Calculated properties

Compound, Case, Theory, Hirshfeld charge on the Zn atom [e], Hirshfeld charge on the Cl atom [e], Hirshfeld charge on the amido ligand [e]
gaseous ZnCl(NH2), name: amidochlorozinc, ωB97X-D3(BJ), 0.55, -0.31, -0.24